Simulation summary

Crystal; Case; Method; Remark; In 1s BE shift (initial state only) vs. mean In BE of the defect-free film [eV]; ΔEB(In 1s, initial state) with respect to the same site in the defect-free cell [eV]
low-density a-InGaZnO4 (ρ = 5.53 g/cm³); "In atom (bonded to 5 O; to 6 O without the defect; 2.49 Å from the defect) at an O vacancy (charge +2; the missing O was bonded to 3 In and 1 Ga; nearest metals In at 1.7 Å, Ga at 2.5 Å, In at 2.5 Å, In at 2.6 Å and Zn at 3.0 Å)"; r2SCAN meta-GGA; "not checked against measurements; a learned potential made the glass; includes a lasting rearrangement of the glass; without the cell's charged background, about 0.2 eV higher per unit of positive charge; with the core hole its sign may differ"; 0.01; 0.04